Calculations on a Ga atom (in C4H10Ga; bonded to 2 C, and to 2 O of the surface) of the adsorbed product of the step O-H* + GaEt3 → O-GaEt2* + C2H6 on hydroxylated β-Ga2O3(010) (5.8 terminal OH/nm², 5.8 bridging OH/nm²) (surface coverage 0.73 nm⁻²) with r2SCAN ΔSCF on r2SCAN+rVV10 geometries (remark: its lab check passed, but had no case like this; the product may have lower forms) yield a core-level Ga 2p3/2 binding-energy shift (relative to the substrate's own line) of -0.48 eV, an initial-state part of the Ga 2p3/2 shift (relative to the substrate's own line) of -0.18 eV and a final-state (screening) part of the Ga 2p3/2 shift (relative to the substrate's own line) of -0.30 eV.